First-principles data

DFT (r2SCAN) run on tetragonal Rh-Cu-Al compound RhCu4Al5 (P4/m) finished: density = 6.299 g/cm³, mean distance to the nearest neighbour = 2.552 Å, lattice constant a = 6.573 Å, lattice constant c = 3.002 Å, mean distance from the Rh site to its 8 nearest neighbours = 2.567 Å
DFT (r2SCAN) run on orthorhombic W (Cccm) finished: density = 18.70 g/cm³, mean distance to the nearest neighbour = 2.692 Å, lattice constant a = 2.748 Å, lattice constant b = 5.141 Å, lattice constant c = 13.86 Å, mean distance from the W site to its 10 nearest neighbours = 2.803 Å [measured: W (cubic, Im-3m): density 19.35 g/cm³ (293 K)]
DFT (r2SCAN) run on tetragonal Sc-Pt-Al compound ScPt6Al (P4/mmm) finished: density = 16.93 g/cm³, mean distance to the nearest neighbour = 2.753 Å, lattice constant a = 3.945 Å, lattice constant c = 7.831 Å, mean distance from the Al site to its 12 nearest neighbours = 2.757 Å
DFT (r2SCAN) run on Li2YScS4 (P2/m) finished: density = 2.986 g/cm³, mean distance to the nearest neighbour = 2.642 Å, lattice constant a = 6.508 Å, lattice constant b = 3.803 Å, lattice constant c = 6.587 Å, β of the conventional cell = 109.7 °